Computed values

r²SCAN gives V₄Bi₆SrO₂₀ (P-1, #2) a computed minimum direct energy gap of 3.24 eV and a computed SOC-corrected band gap of 2.98 eV.

r²SCAN+U gives Tl3Co(NO2)6 (Fm-3) a computed minimum direct energy gap of 2.05 eV, a computed SOC-corrected band gap of 1.65 eV and a computed direct band gap with SOC of 1.93 eV.

r²SCAN predicts that BaZn₂B₂O₆ (P2₁2₁2₁, #19) has a computed minimum direct energy gap of 4.06 eV.

r²SCAN gives Pd₂La₂O₇ (Fd-3m, #227) a computed minimum direct energy gap of 1.21 eV.